Simulation summary

RPBE//rev-vdW-DF2 predicts that the reaction SiHN(CH3)2* → N(CH3)2* + SiH* on Si-terminated CoSi2(111) has an activation barrier from the adsorbed reactant of 0.24 eV. RPBE//rev-vdW-DF2 predicts that C2H4(a) → 2 CH2(a) over Mo(111) has an activation barrier from the adsorbed reactant of 1.07 eV and an energy of the transition state relative to the gas-phase reactant of 0.27 eV. optB88-vdW//rev-vdW-DF2 predicts that the decomposition Pt(CH3)2(CO)2* → Pt(CH2)(CH3)(CO)2* + H* over Si-terminated PtSi(011), indexed with b < a < c (remark: the same calculation in rev-vdW-DF2 missed its lab check; the barrier may be too low, as DFT didn't follow the whole path; it probably has a faster way to split) has an activation barrier from the adsorbed reactant of 0.75 eV and an energy of the transition state relative to the gas-phase reactant of -0.68 eV. optB88-vdW//rev-vdW-DF2 gives the dissociation of adsorbed CH3CH(CH3)OH into adsorbed CH3C(CH3)OH and H on F-precovered Ir(111) (11.6 F atoms per nm²) (in-plane cell area 1.03 nm²) (remark: the same calculation in rev-vdW-DF2 missed its lab check on clean surfaces' barriers; the barrier may be too low, as DFT didn't follow the whole path) an activation barrier from the adsorbed reactant of 0.63 eV. r2SCAN+rVV10//rev-vdW-DF2 predicts that ZnF_ads → Zn_ads + F_ads on the (110) surface of tungsten (remark: the same calculation in rev-vdW-DF2 missed its lab check) has an activation barrier from the adsorbed reactant of 0.18 eV. RPBE//rev-vdW-DF2 predicts that *SiClI3 → *SiI3 + *Cl on t-WSi2(112) (tetragonal phase, Si-terminated) (remark: an adsorbate has partly split; the reactant is unbound in this method, so this means little) has an activation barrier from the adsorbed reactant of 0.38 eV. r2SCAN+rVV10//rev-vdW-DF2 gives H transfer to the surface, AlH2(N(CH3)2)* → AlH(N(CH3)2)* + H*, on Al-terminated RuAl(100) (remark: the same calculation in rev-vdW-DF2 missed its lab check) an activation barrier from the adsorbed reactant of 1.14 eV and an energy of the transition state relative to the gas-phase reactant of -1.83 eV. r2SCAN+rVV10//rev-vdW-DF2 gives the reaction cyclo[C(C(CH2)(CH3))CH(O)CHC(CH2)CHCH]* → cyclo[C(C(CH2)2)CH(O)CHC(CH2)CHCH]* + H* on Ru(0001) (remark: the same calculation in rev-vdW-DF2 missed its lab check) an activation barrier from the adsorbed reactant of 0.09 eV.